Calculated properties

| Crystal | Case | Functional | ⟨r(Bi–N_ring)⟩ [Å] | d$_{avg}$(Bi–OH) [Å] | Average bismuth–water bond length [Å] | Number of solute–outer water hydrogen bonds with the solute as donor | Total number of HBs accepted from the outer solvating waters |
|---|---|---|---|---|---|---|---|
| aqueous [Bi(CH3N5)2(OH)2(H2O)2]⁺ | octahedral, singlet, ligand bound by 2 ring N, protonated at ring N ×2; ligand, in any protonation state: 5-aminotetrazolate | B3LYP-D4/C-PCM with 12 explicit outer waters | 2.522 | 2.195 | 2.803 | 8 | 8 |